With r2SCAN+rVV10, we obtain for CsCuZrCl6 in R3m a magnetic moment of 0.00 μB/atom.